| crystal | system | method | remark | net W growth per cycle (300 °C) [atoms/nm²] | net W growth per cycle (400 °C) [atoms/nm²] |
|---|---|---|---|---|---|
| three-step thermal ALD of W on the W(110) surface with sequential W(CO)$_{6}$, O$_{2}$ and NH$_{3}$ exposures | doses: 10 Pa for 2 s then 100 Pa for 10 s then 100 Pa for 10 s, with 5 s purges | a mean-field microkinetic model on r2SCAN+rVV10//rev-vdW-DF2 (worse than guessing on published processes) | this model missed its lab check; the model has no sink for the precursor's carbon, so any that stays limits growth; saturation is unsure, as dense layers rebuild the surface; self-limited growth, with solid WO2 favoured | 2.8 | 3.2 |